Computed values

Task: estimate the r²SCAN result for substitutional sulfur on the nitrogen site (next to 3 Hf and 3 Zr) in CHfN2Zr2 (P3m1) (x_S = 25%).
Answer: lattice constant a 3.303 Å, lattice constant c 8.366 Å, mean distance from the doped site to its 6 nearest neighbours 2.668 Å and change in volume per atom 7.810 %

Q: What does r²SCAN give for substitutional sulfur on the chlorine site in a sheet of yttrium monochloride (YCl) (x_S = 25%)?
A: The density of states within about 0.4 eV of the Fermi level is 0.788 states/eV per atom.

Q: What does HSE06@PBE give for the (11-20) facet of ordered CdS0.5Se0.5 (R3m) (t_film = 8.4 Å)?
A: The ionization energy is 6.42 eV.

Task: estimate the HSEsol result for the (11-20) surface of In4AlAs2Sb3 (R3m) (4.5 Å film).
Answer: ionization energy 5.42 eV

Q: What does r²SCAN give for substitutional silicon on the phosphorus site in Al2AsGa2N2P (P2) (1-in-4 replacement)?
A: The substitution energy is 2.31 eV.

Task: estimate the HSEsol result for a neutral aluminum vacancy (site 2 of 2) in Al2B3N5 (R3m) (40-atom host supercell) (remark: doubtful).
Answer: net spin moment of the cell 0.500 μB and largest spin moment on one atom 0.205 μB

Task: estimate the GGA-PBE result for ordered AlAs0.75P0.25 (P-43m).
Answer: calculated band gap 1.44 eV

Q: What does GGA-PBE give for neutral tin on the germanium site (site 6 of 6) in Ge6Si5Sn (P3m1) (36 atoms per supercell, pure elements as reference)?
A: The formation energy is 0.34 eV.

Q: What does GGA-PBEsol give for the (001) surface of YNbO4 (P2/c) (10.5 Å film)?
A: The ionization energy is 7.22 eV.

Task: estimate the PET-OMAD-S (machine-learned potential) result for CaH4Pb (Pmn21).
Answer: formation energy -0.09 eV per atom

Q: What does GGA-PBEsol give for a (100)-oriented slab of TaW (approximately 8 Å thick, with Mo on the outermost Ta sites)?
A: The work function is 4.13 eV.

Task: estimate the PBE+D3(BJ) result for α-BeCl2 (Ibam).
Answer: static dielectric constant 3.6

Task: estimate the r²SCAN result for the (10-10) facet of MoN2Ti (P-3m1) (t_film = 4.9 Å).
Answer: work function 4.30 eV

Q: What does r²SCAN give for a neutral boron vacancy (site 3 of 4) in ordered W0.5Mo0.5B2 (R3m) (24-atom host supercell)?
A: The density of states within about 0.4 eV of the Fermi level is 0.270 states/eV per atom.

Q: What does GGA-PBE give for a neutral carbon vacancy in CHf2Sn MAX phase (32 atoms per supercell, pure elements as reference) (remark: doubtful: it includes the strain energy of another functional's geometry)?
A: The formation energy is 3.49 eV.

Q: What does GGA-PBEsol give for MgZnO2 (Pmc21)?
A: The lattice constant a is 3.270 Å, the lattice constant b is 5.609 Å and the lattice constant c is 5.158 Å.

Task: estimate the r²SCAN+rVV10 result for substitutional nitrogen on the oxygen site (site 2 of 3) in O8Si3Ti (Immm) (1-in-24 replacement).
Answer: net spin moment of the cell 1 μB and largest spin moment on one atom 0.578 μB

Q: What does GGA-PBEsol give for the (11-20) facet of wurtzite boron nitride (t_film = 7.6 Å)?
A: The mean distance to the nearest neighbour is 1.494 Å, the distance between the film's outermost nuclei is 6.273 Å and the shortest distance between two atoms is 1.414 Å.

Q: What does r²SCAN give for ordered Cs0.75Rb0.25GaS2 (C2) (remark: doubtful)?
A: The electron effective mass is 0.34 electron masses.

Q: What does r²SCAN give for a two-dimensional (2D) nanosheet of IIn2Sb (P63mc) (2L)?
A: The calculated band gap is 0.47 eV.

Q: What does SevenNet-0 (machine-learned potential) give for NRe2 (P63/mmc)?
A: The volume is 11.7 Å³ per atom.

Task: estimate the HSE result for a neutral C interstitial in SnSi2C3 (I-4m2) (30-atom cell) (remark: doubtful: the moment doesn't fit the electron count, so bands are partly filled on this k-mesh).
Answer: calculated gap between filled and empty levels 0.000 eV, net spin moment of the cell 1.498 μB and largest spin moment on one atom 0.263 μB

Task: estimate the GGA-PBEsol result for the (11-20) facet of ordered Ga0.5Al1.5O3 (R-3) (t_film = 4.8 Å).
Answer: electron affinity 4.04 eV

Task: estimate the PBE+D3(BJ) result for CdI2-type magnesium bromide.
Answer: lattice constant a 3.814 Å, lattice constant c 6.263 Å, density 3.875 g/cm³, mean distance to the nearest neighbour 2.670 Å and mean distance from Br to its 3 nearest neighbours 2.670 Å
Measurements on MgBr2 (P-3m1) find a = 3.815 Å (CdI2 type) and a density of 3.7 g/cm³ (298 K).

Q: What does WC give for wurtzite zinc selenide?
A: The calculated smallest direct gap is 1.262 eV.
Measurements on it find a band gap of 2.83 eV (wurtzite).

Q: What does GGA-PBE give for substitutional aluminum on the cobalt site in Co3PdSi4 (R3) (1-in-12 replacement)?
A: The density of states within about 0.4 eV of the Fermi level is 0.389 states/eV per atom.

Task: estimate the HSE06@PBE result for the (110) surface of zinc-blende CdS (F-43m) (4.2 Å film).
Answer: calculated band gap 3.00 eV
In experiments on bulk CdS (zincblende, F-43m), the band gap is 2.4 eV (300 K, direct).

Q: What does r²SCAN give for a gallium substitutional (site 1 of 2) in R8 silicon (R-3) (1-in-32 replacement)?
A: The lattice constant a is 9.394 Å, the lattice constant c is 5.685 Å, the mean distance from the doped site to its 4 nearest neighbours is 2.437 Å and the change in volume per atom is 0.042 %.

Q: What does r²SCAN give for the (11-20) facet of GaInO3 (R3c) (t_film = 7.9 Å)?
A: The ionization energy is 7.13 eV.

Q: What does LDA give for substitutional antimony on the tin site in Ge9Si2Sn (P3m1) (1-in-4 replacement)?
A: The calculated gap between filled and empty levels is 0.000 eV.

Task: estimate the LDA result for a neutral gallium vacancy (site 2 of 4) in AlGa4InP6 (P3m1) (36 atoms per supercell, pure elements as reference) (remark: doubtful: it includes the strain energy of another functional's geometry).
Answer: formation energy 4.49 eV

Task: estimate the GGA-PBEsol result for SrCa3Mg8 (P3m1).
Answer: density 1.966 g/cm³, mean distance to the nearest neighbour 3.257 Å, lattice constant a 6.250 Å, lattice constant c 10.04 Å, mean distance from Sr to its 16 nearest neighbours 3.699 Å and mean distance from Ca to its 16 nearest neighbours 3.678 Å